Computed values

With r2SCAN+rVV10, we obtain for W(110)/ZrO2(110) (polar orthorhombic hafnia structure) (remark: this method failed a lab check: a work of adhesion's change between two substrates) a work of interfacial separation per unit area of 1.99 J/m^2, a Wad (capped at 2γ_metal) of 1.99 J/m^2 and an angle of contact of 119 °.